DFT results

We ran LAK with a full core hole on r2SCAN geometries on a hydroxyl's O at interstitial H (charge +1) in amorphous In-Ga-Zn oxide (In:Ga:Zn = 5:1:3) (remark: such values missed their lab check; a learned potential made the glass; some sites aren't minima in HSE06; some sites include a lasting rearrangement of the glass) and found that its change in centroid energy of an atom's O K-edge absorption on introducing the defect, average of 16 sites is 1.00 eV, its first-moment (centroid) shift ΔE of the O K-edge absorption versus the same atom in the defect-free host, lowest of 16 sites is 0.31 eV, its O K-edge absorption centroid shift relative to the same atom without the defect, maximum over 16 sites is 1.31 eV, its variability (1 SD) of the shift in the intensity-weighted mean energy of the O K-edge absorption across 16 sites is 0.26 eV, its shift in the centre of gravity of the O K-edge absorption with respect to the same atom in the absence of the defect, mean across the 6 sites with 2 In and 1 Zn bonded neighbours is 0.80 eV and its shift of the centroid of the O K-edge absorption (relative to the same atom without the defect, mean over the 5 sites where it's bonded to 3 In) is 1.14 eV.